Relaxed structures from a DFT study of O on C's site next to S on C's site in SiC (P63mc); 4H polytype

They can include metastable forms, forms that only their symmetry keeps from distorting, and reference structures, such as a clean host or a free molecule. Many lattices were held, and may come from another functional. Learned potentials proposed many of the starting structures, and made any amorphous part.

A supercell with the defect (46 C, 1 O, 1 S and 48 Si atoms), relaxed in r2SCAN:
96
Lattice="9.2337 5.3311 0 -9.2337 5.3311 0 0 5.3311 10.0772" pbc="T T T"
Si -6.13 5.296 0.026
Si -3.081 5.33 0.015
Si 3.089 5.331 0.022
Si 6.138 5.307 0.008
Si -4.585 7.989 0.03
Si -1.539 8.017 0.003
Si 1.547 8.018 0.001
Si 4.579 7.981 0.007
Si 0.01 10.652 0.004
Si -1.758 2.558 0.086
Si 0.008 5.537 0.087
Si 2.021 2.333 0.401
O 0.716 2.513 1.436
C -1.701 2.649 1.935
C -6.137 5.285 1.918
C -3.068 5.325 1.897
C 0.039 5.292 1.927
C 6.16 5.328 1.897
C 3.141 5.392 1.891
C -4.479 8.023 1.897
C -1.504 7.967 1.891
C 1.535 7.993 1.892
C 4.588 8.007 1.893
C -0.027 10.603 1.892
Si -6.063 7.179 2.375
Si -0.216 1.684 2.478
Si -4.612 4.435 2.539
Si -1.545 4.43 2.533
Si 4.64 4.438 2.524
Si -3.032 7.097 2.522
Si 0.026 7.091 2.539
Si 3.078 7.135 2.522
Si -1.554 9.73 2.517
Si 1.553 9.767 2.524
Si 1.687 4.432 2.571
Si 6.058 7.088 2.556
C -0.003 12.457 4.342
C -1.531 4.443 4.422
C -6.153 7.109 4.357
C -3.075 7.093 4.407
C 0.005 7.109 4.422
C 3.089 7.112 4.414
C 6.137 7.1 4.441
C -4.617 9.772 4.417
C -1.545 9.769 4.41
C 1.541 9.771 4.412
C 4.627 9.769 4.432
C 1.548 4.471 4.454
Si -3.075 5.328 5.043
Si -7.678 8.003 4.986
Si -4.627 7.987 5.01
Si -1.556 7.984 5.006
Si 1.558 7.991 5.018
Si 7.689 8.001 5.028
Si -3.086 10.655 5.047
Si 0.003 10.684 4.979
Si 3.082 10.676 5.018
Si 0.008 5.338 5.051
Si 3.086 5.341 5.054
Si 4.609 8.002 5.066
C -0.004 5.335 6.941
C -4.627 7.989 6.909
C -1.567 7.986 6.891
C 1.545 7.99 6.907
C -6.15 10.668 6.937
C -3.08 10.66 6.937
C -0.004 10.699 6.869
C 3.071 10.659 6.927
C 6.154 10.662 6.929
C -1.54 13.327 6.917
C 1.532 13.326 6.897
C 4.604 8.001 6.955
Si -0.018 8.903 7.287
Si -6.162 8.883 7.545
Si -3.101 8.883 7.545
Si -1.545 11.559 7.548
Si 1.544 11.563 7.539
Si 0 14.215 7.55
Si -1.545 6.212 7.556
Si 1.542 6.216 7.58
Si 3.061 8.891 7.595
Si 6.155 8.888 7.56
Si 4.611 11.549 7.554
Si -4.619 11.552 7.578
C -6.157 8.867 9.44
C -3.127 8.883 9.445
S 0.02 8.869 9.406
C 6.169 8.886 9.446
C 4.619 11.544 9.45
C 1.552 11.572 9.449
C 0 14.212 9.444
C -1.553 6.2 9.459
C 1.563 6.157 9.459
C 3.094 8.889 9.503
C -4.604 11.544 9.467
C -1.549 11.573 9.455

A supercell with the defect (46 C, 1 O, 1 S and 48 Si atoms), relaxed in HSE06:
96
Lattice="9.2337 5.3311 0 -9.2337 5.3311 0 0 5.3311 10.0772" pbc="T T T"
Si -6.129 5.291 0.026
Si -3.08 5.33 0.015
Si 3.089 5.332 0.024
Si 6.139 5.307 0.008
Si -4.582 7.991 0.028
Si -1.538 8.017 0.003
Si 1.547 8.017 0.001
Si 4.58 7.98 0.007
Si 0.011 10.653 0.004
Si -1.757 2.558 0.087
Si 0.008 5.537 0.088
Si 2.018 2.332 0.409
O 0.703 2.511 1.423
C -1.704 2.649 1.936
C -6.135 5.281 1.919
C -3.066 5.325 1.897
C 0.041 5.291 1.928
C 6.16 5.327 1.898
C 3.143 5.398 1.892
C -4.481 8.023 1.896
C -1.503 7.966 1.891
C 1.535 7.992 1.892
C 4.59 8.008 1.893
C -0.027 10.602 1.893
Si -6.063 7.174 2.374
Si -0.217 1.685 2.475
Si -4.61 4.434 2.54
Si -1.543 4.43 2.533
Si 4.637 4.439 2.523
Si -3.033 7.097 2.521
Si 0.027 7.089 2.54
Si 3.078 7.137 2.523
Si -1.554 9.73 2.518
Si 1.553 9.766 2.524
Si 1.692 4.428 2.57
Si 6.057 7.087 2.558
C -0.003 12.459 4.341
C -1.531 4.444 4.422
C -6.155 7.109 4.351
C -3.077 7.093 4.406
C 0.004 7.11 4.423
C 3.089 7.113 4.415
C 6.137 7.1 4.442
C -4.617 9.772 4.417
C -1.546 9.77 4.411
C 1.541 9.771 4.412
C 4.627 9.769 4.432
C 1.548 4.473 4.455
Si -3.074 5.328 5.042
Si -7.678 8.005 4.985
Si -4.629 7.987 5.007
Si -1.557 7.984 5.005
Si 1.558 7.991 5.018
Si 7.689 8.001 5.027
Si -3.087 10.655 5.047
Si 0.002 10.685 4.977
Si 3.081 10.676 5.017
Si 0.009 5.339 5.052
Si 3.085 5.342 5.053
Si 4.608 8.003 5.067
C -0.003 5.336 6.942
C -4.627 7.988 6.908
C -1.569 7.986 6.891
C 1.545 7.991 6.907
C -6.15 10.668 6.938
C -3.081 10.66 6.938
C -0.004 10.701 6.867
C 3.071 10.659 6.927
C 6.154 10.663 6.929
C -1.54 13.327 6.916
C 1.532 13.326 6.897
C 4.604 8.001 6.957
Si -0.02 8.904 7.284
Si -6.162 8.882 7.544
Si -3.102 8.883 7.545
Si -1.545 11.559 7.548
Si 1.544 11.563 7.539
Si 0.001 14.215 7.549
Si -1.545 6.213 7.557
Si 1.543 6.216 7.582
Si 3.061 8.89 7.597
Si 6.155 8.889 7.56
Si 4.611 11.549 7.554
Si -4.62 11.552 7.579
C -6.156 8.865 9.439
C -3.127 8.883 9.444
S 0.02 8.869 9.403
C 6.171 8.887 9.445
C 4.62 11.544 9.45
C 1.552 11.571 9.449
C 0.001 14.212 9.444
C -1.553 6.2 9.459
C 1.566 6.157 9.462
C 3.093 8.887 9.508
C -4.605 11.545 9.469
C -1.548 11.573 9.455

A supercell with the defect (46 C, 1 O, 1 S and 48 Si atoms), relaxed in PBEsol:
96
Lattice="9.2337 5.3311 0 -9.2337 5.3311 0 0 5.3311 10.0772" pbc="T T T"
Si -6.129 5.273 0.006
Si -3.091 5.326 0.009
Si 3.076 5.319 0.005
Si 6.128 5.305 0.005
Si -4.566 7.987 0.008
Si -1.542 8.032 0.002
Si 1.543 8.019 0
Si 4.576 7.969 0.003
Si 0.003 10.654 0.005
Si -1.77 2.545 0.084
Si -0.015 5.582 0.081
Si 2.031 2.373 0.411
C -1.639 2.663 1.925
O 1.012 2.963 1.884
C -6.108 5.208 1.883
C -3.091 5.326 1.889
C 3.055 5.287 1.886
C 6.14 5.327 1.89
C -0.056 5.403 1.92
C -4.5 8.003 1.885
C -1.521 8.026 1.886
C 1.532 7.993 1.888
C 4.591 7.95 1.887
C 0.018 10.688 1.885
Si -5.99 6.999 2.359
Si -0.143 1.761 2.537
Si -4.595 4.381 2.524
Si 4.622 4.416 2.517
Si -1.576 4.456 2.519
Si 1.475 4.566 2.545
Si -3.028 7.102 2.516
Si 3.062 7.089 2.514
Si 6.096 7.075 2.546
Si -0.009 7.16 2.538
Si -1.547 9.785 2.509
Si 1.558 9.765 2.509
C -6.152 7.092 4.31
C -1.532 4.433 4.412
C 1.533 4.435 4.401
C -3.066 7.085 4.403
C 0.008 7.106 4.423
C 3.09 7.086 4.405
C 6.152 7.089 4.431
C 4.631 9.748 4.417
C -4.615 9.756 4.41
C -1.536 9.765 4.405
C 1.546 9.76 4.402
C -0.003 12.442 4.387
Si -3.076 5.318 5.035
Si -0.002 5.33 5.045
Si 3.083 5.319 5.036
Si -7.677 7.979 4.988
Si -4.622 7.971 4.995
Si -1.548 7.984 5.011
Si 1.56 7.981 5.013
Si 7.687 7.991 5.036
Si -3.08 10.646 5.038
Si 0.004 10.663 4.995
Si 3.087 10.657 5.005
Si 4.615 7.982 5.052
C -0.001 5.331 6.936
C -4.63 7.977 6.896
C -1.564 7.982 6.908
C 1.549 7.983 6.908
C 4.604 7.989 6.941
C -6.166 10.655 6.928
C -3.086 10.65 6.928
C -0.007 10.679 6.895
C 3.068 10.651 6.914
C 6.15 10.655 6.921
C -1.542 13.325 6.918
C 1.535 13.318 6.888
Si -0.008 8.883 7.33
Si -6.164 8.871 7.537
Si -3.106 8.876 7.544
Si 4.606 11.54 7.548
Si -1.555 11.555 7.546
Si 1.541 11.553 7.538
Si 0 14.211 7.548
Si -1.551 6.204 7.555
Si 1.537 6.22 7.583
Si 3.066 8.88 7.583
Si 6.151 8.883 7.553
Si -4.626 11.541 7.565
C -6.162 8.859 9.422
C -3.13 8.881 9.441
C 6.165 8.89 9.433
C 4.604 11.537 9.443
C -1.572 11.583 9.443
C 1.548 11.572 9.441
C 0.002 14.219 9.441
C -1.558 6.191 9.453
C 1.55 6.191 9.487
S 0.063 8.843 9.505
C 3.103 8.878 9.487
C -4.617 11.54 9.453

A supercell with the defect (46 C, 1 O, 1 S and 48 Si atoms), relaxed in RPBE:
96
Lattice="9.2337 5.3311 0 -9.2337 5.3311 0 0 5.3311 10.0772" pbc="T T T"
Si -6.129 5.274 0.006
Si -3.091 5.326 0.009
Si 3.076 5.319 0.005
Si 6.128 5.306 0.004
Si -4.568 7.987 0.008
Si -1.542 8.033 0.002
Si 1.542 8.018 0
Si 4.576 7.969 0.003
Si 0.003 10.654 0.005
Si -1.771 2.545 0.084
Si -0.016 5.582 0.081
Si 2.041 2.368 0.409
C -1.64 2.663 1.925
O 1.017 2.958 1.894
C -6.108 5.207 1.883
C -3.091 5.326 1.889
C 3.056 5.286 1.885
C 6.14 5.327 1.89
C -0.056 5.402 1.92
C -4.498 8.004 1.885
C -1.521 8.026 1.886
C 1.532 7.992 1.888
C 4.59 7.95 1.887
C 0.019 10.688 1.884
Si -5.991 7 2.353
Si -0.145 1.758 2.54
Si -4.595 4.382 2.524
Si 4.622 4.416 2.517
Si -1.577 4.456 2.52
Si 1.476 4.568 2.548
Si -3.028 7.101 2.516
Si 3.061 7.088 2.514
Si 6.095 7.075 2.546
Si -0.009 7.16 2.538
Si -1.547 9.786 2.508
Si 1.558 9.765 2.509
C -6.153 7.092 4.308
C -1.532 4.432 4.412
C 1.534 4.436 4.402
C -3.066 7.085 4.403
C 0.008 7.106 4.423
C 3.09 7.087 4.405
C 6.151 7.089 4.431
C 4.631 9.748 4.417
C -4.615 9.757 4.41
C -1.536 9.765 4.405
C 1.546 9.761 4.402
C -0.004 12.441 4.389
Si -3.076 5.318 5.035
Si -0.002 5.33 5.045
Si 3.083 5.32 5.037
Si -7.677 7.979 4.987
Si -4.623 7.971 4.995
Si -1.548 7.984 5.011
Si 1.56 7.981 5.013
Si 7.687 7.991 5.037
Si -3.08 10.646 5.038
Si 0.003 10.662 4.997
Si 3.087 10.659 5.004
Si 4.615 7.982 5.051
C -0.001 5.33 6.936
C -4.63 7.978 6.896
C -1.564 7.982 6.908
C 1.549 7.983 6.908
C 4.604 7.989 6.941
C -6.166 10.655 6.928
C -3.085 10.65 6.928
C -0.007 10.678 6.896
C 3.069 10.651 6.913
C 6.15 10.655 6.921
C -1.542 13.325 6.919
C 1.535 13.318 6.887
Si -0.008 8.883 7.331
Si -6.164 8.871 7.537
Si -3.106 8.876 7.544
Si 4.606 11.54 7.547
Si -1.555 11.555 7.546
Si 1.542 11.553 7.538
Si 0 14.211 7.548
Si -1.551 6.204 7.555
Si 1.537 6.219 7.582
Si 3.066 8.88 7.581
Si 6.151 8.883 7.553
Si -4.625 11.541 7.564
C -6.163 8.86 9.422
C -3.131 8.882 9.441
C 6.165 8.89 9.433
C 4.604 11.537 9.442
C -1.573 11.583 9.443
C 1.547 11.572 9.441
C 0.001 14.219 9.441
C -1.558 6.192 9.452
C 1.549 6.19 9.485
S 0.06 8.845 9.504
C 3.103 8.88 9.484
C -4.616 11.54 9.451
